Calculated properties

* theta-Al$_{2}$O$_{3}$, Al monovacancy, charge +2, spin 3/2, on the Al site with 4 O at a mean 1.77 Å, about C1 symmetry, nucleus: O with 3 Al at 1.79 to 1.93 Å, 4.73 Å from the atom with the most spin: HSE06 (remark: a lower, rearranged state exists; the state is in doubt; the ground state is unsure) smallest-magnitude principal value of the ¹⁷O hyperfine tensor 9.96 MHz, ¹⁷O A-tensor eigenvalue of intermediate magnitude 10.3 MHz, oxygen-17 hyperfine interaction tensor eigenvalue farthest from zero -64.7 MHz, core-polarisation term of the isotropic ¹⁷O HFCC 21.0 MHz
* SiO2 on Si(001) under 1.5% biaxial compression, O atom (bonded to 2 Si at 1.63 to 1.65 Å with an angle of 132°; 3.3 Å from the defect's centre; 1.8 Å into the amorphous SiO2 from the interface) at an O vacancy (charge 0; 0.4 Å into the Si from the interface) in a stack: r2SCAN ΔSCF on HSE06 geometries (remark: atoms' shifts narrowly missed their lab check; one small model of the interface) O 1s core-electron binding energy shift (ΔCEBE), zeroed at the interior average of the amorphous SiO$_{2}$ film without the defect -0.76 eV
* 4H-SiC, Ta on the Si site, k configuration on the Si sublattice, M(q = +1) = 0 μ_B, M(q = 0) = 1 μ_B: r2SCAN (remark: such barriers missed their lab check, and real ones can be far lower) Marcus activation energy for electron capture by the defect in charge state +1 0.01 eV, classical activation energy for hole capture at charge 0, from the CC diagram 2.34 eV
* the gas-phase reaction B(OiPr)3 → BH(OiPr)2 + Me2CO: r2SCAN-D4//PBE0-D3(BJ) (remark: not checked against measurements) one-step enthalpic barrier at 298 K 259.4 kJ mol⁻¹
* gaseous CH3CH(CH3)OH: PBE0-D3(BJ) minimum C–H bond length 1.090 Å, max. C-H bond length 1.10 Å, shortest C-C distance 1.510 Å, max. C-C bond length 1.52 Å, C–O distance 1.42 Å, O–H distance 0.96 Å
* slab model of the monoclinic HfO$_{2}$ (100) surface (P21/c, free-standing, 6 cation layers), HF coverage of 2 per 27 Å² on each side: r2SCAN+rVV10 (remark: not checked against measurements) relative change in interlayer spacing from the bulk value for cation layers 1 and 2 (layer 1 at the surface, mean of the two faces) 0.4 %, relative change in interlayer spacing from the bulk value for cation layers 2 and 3 (layer 1 at the surface, mean of the two faces) 0.0 %, relative change in interlayer spacing from the bulk value for cation layers 3 and 4 (layer 1 at the surface, mean of the two faces) 0.1 %
* beta-Si3N4 in P63/m, vacancy of N, charge +2, spin 1/2, on the N site with 3 Si at a mean 1.73 Å, about Cs symmetry, nucleus: Si with 3 N at 1.68 Å, 3.49 Å from the atom with the most spin: PBEsol on HSE06 geometries (remark: this charge is never the stable one; the isotropic part lacks core polarization) isotropic hyperfine interaction with the ²⁹Si nucleus -97.3 MHz, anisotropic part b of the silicon-29 hyperfine interaction (where A∥ = a + 2b) -13.1 MHz
* Be-substituted wurtzite Zn$_{0.67}$Mg$_{0.33}$O (16.7% cation-site substitution), zero stress, one Zn$_{24}$Mg$_{16}$Be$_{8}$O$_{48}$ SQS supercell, coherent switching path through the planar layered-hexagonal structure: r2SCAN+rVV10 (remark: not checked against measurements) energy barrier to polarisation reversal, ΔE$_{b}$ 98.6 meV per formula unit, energy offset of the reversed-polarization state from the starting state, without dopant migration -0.5 meV per formula unit, c-axis spontaneous polarization, half the polarization change on switching 86.4 μC cm⁻²